{"formula": "PbZn3SSe3", "sg": "Pmm2", "xc": "DFT (PBEsol)", "calculated E_g [eV]": 0.6}
{"formula": "SnMoTe4", "sg": "Cm", "xc": "r²SCAN+rVV10", "V/N [Å^3/atom]": 29}
{"formula": "ZnCdSeTe", "sg": "Pmm2", "xc": "SevenNet-l3i5 (machine-learned potential)", "V/N [Å^3/atom]": 30}
{"formula": "calcium iridium rhodium oxide CaIrRhO₆", "sg": "P3̄1m", "case": "constrained to the SrIrRhO₆ lattice", "xc": "DFT (PBEsol)", "magnetic moment [μ_B/atom]": 0.2}
{"formula": "Y-Sc-Pd compound YSc₂Pd₃", "sg": "P4/mmm", "case": "at p = 5 GPa", "xc": "r2SCAN meta-GGA", "ΔV/V [%]": -3.980}
{"formula": "Ru-Ni-Al compound RuNi₃Al₄", "sg": "P4/mmm", "xc": "r2SCAN meta-GGA", "wavenumber of the lowest-lying optical phonon at the Brillouin zone centre (negative if imaginary) [cm⁻¹]": 164.9}
{"formula": "Mn-Zn-Ga compound MnZn₆Ga₆", "sg": "C2/m", "xc": "DFT (PBEsol)", "magnetic moment [μ_B/atom]": 0.2}
{"formula": "AlSiO₃", "sg": "P3̄1m", "xc": "AM05", "calculated E_g [eV]": 5.2}
{"formula": "lacunar spinel GaTi₄S₈", "xc": "DFT (PBEsol)", "VRH Poisson's ratio": 0.306, "longitudinal sound speed in the polycrystalline material [km s⁻¹]": 5.581, "transverse sound velocity v_t of the polycrystalline aggregate [km s⁻¹]": 2.952, "elastic-constant Debye temperature T_D [K]": 372.6}
{"formula": "Cu-Ni-Al compound Cu₂NiAl₃", "sg": "P4/mmm", "case": "constrained to the Ru₂NiAl₃ lattice", "xc": "HSE06 hybrid DFT", "calculated E_g [eV]": 0.0}
{"formula": "VZrS₂Se₂", "sg": "P6̄m2", "xc": "rVV10", "density of states within about 0.2 eV of the Fermi energy [states/eV per atom]": 0.323, "DOS spin polarization near E_F [%]": 8.79, "arithmetic mean of the Voigt and Reuss shear moduli [GPa]": 14.94, "Young's modulus (Voigt–Reuss–Hill average) [GPa]": 40.08, "second-order elastic constant C11 [GPa]": 111.6, "second-order elastic constant C12 [GPa]": 41.72}
{"formula": "Ga₄Zn₂Rh₈MgLi", "sg": "I4/mmm", "xc": "MACE-MPA-0 (machine-learned potential)", "formation energy per atom [eV/atom]": -0.6}
{"formula": "tetradymite-type Bi₂Te₂Se", "sg": "R3̄m", "xc": "GFN1-xTB (tight binding)", "V/N [Å^3/atom]": 28}
{"formula": "MnN₂Se₂", "sg": "P3̄m1", "case": "biaxial ε_∥ = +1.5%, (0001) plane", "xc": "HSE06 hybrid DFT", "magnetic moment [μ_B/atom]": 0.6}
{"formula": "ordered MnSi₀.₅Ge₀.₅", "sg": "P2₁", "case": "biaxial ε_∥ = +0.8%, (001) plane", "xc": "r2SCAN meta-GGA", "remark": "doubtful", "ΔE vs. the undeformed cell [meV per atom]": 1.498, "mean biaxial stress (tension positive) [GPa]": 2.363}
{"formula": "Co-Pd compound CoPd₅", "sg": "P6̄m2", "case": "biaxial ε_∥ = +1.6%, (0001) plane", "xc": "vdW-DF", "magnetic moment [μ_B/atom]": 0.5}
{"formula": "InHgPS", "sg": "R3m", "xc": "HSE06 hybrid DFT", "remark": "doubtful: it includes the strain energy of another functional's geometry", "formation energy per atom [eV/atom]": -0.3}
{"formula": "Ga3PAs2", "sg": "Immm", "case": "on the lattice of In3PAs2", "xc": "r²SCAN+D4", "density of states within about 0.2 eV of the Fermi energy [states/eV per atom]": 0.601}
{"formula": "GaMnZr₂Hf₃Sb₂", "sg": "Amm2", "case": "ferromagnetic order", "xc": "DFT-LDA", "magnetic moment [μ_B/atom]": 0.4}
{"formula": "magnesium mercury zinc telluride MgHg₂Zn₃Te₆", "sg": "P3m1", "xc": "HSEsol", "calculated E_g [eV]": 1.0}
{"formula": "TiWPtSi3", "sg": "Amm2", "xc": "PET-OMat-S (machine-learned potential)", "formation energy per atom [eV/atom]": -0.3}
{"formula": "Sn₃S₂Te", "sg": "P3̄m1", "xc": "rSCAN", "V/N [Å^3/atom]": 27}
{"formula": "PbGeSi", "sg": "P3̄m1", "xc": "WC", "remark": "doubtful", "density of states within about 0.2 eV of the Fermi energy [states/eV per atom]": 0.509}
{"formula": "GaAlLi₂SSe₃", "sg": "P1", "xc": "HSE06 hybrid DFT", "calculated E_g^dir [eV]": 3.823, "orientationally averaged effective hole mass (harmonic average) [mₑ]": 0.577}